Simulation summary

Task: estimate the r²SCAN result for Ir4In3Sn3 (space group P2/m).
Answer: volume 19.5 Å³/atom